DFT results

Rh adatom on Au(100)
functional: GGA-PBEsol
remark: the same calculation in r2SCAN+rVV10 missed its lab check on barriers; the adatom is metastable, as it's lower once it enters or rearranges the surface; functionals disagree on its spin
lowest hopping diffusion barrier: 1.370 eV
energy barrier for the exchange mechanism with a surface atom: 0.307 eV

a single Hf adatom on monolayer MoTe2
functional: r²SCAN+rVV10
remark: this method missed its lab check on barriers; the adatom is metastable, as it's lower once it enters or rearranges the surface
lowest hopping diffusion barrier: 0.597 eV

a single Hf adatom on Nb(110)
functional: RPBE
remark: the same calculation in r2SCAN+rVV10 missed its lab check on barriers
lowest hopping diffusion barrier: 0.253 eV

single Zn adatom on a WS2 monolayer
functional: HSE06//r²SCAN+rVV10
remark: the same calculation in r2SCAN+rVV10 missed its lab check on barriers
lowest hopping diffusion barrier: 0.002 eV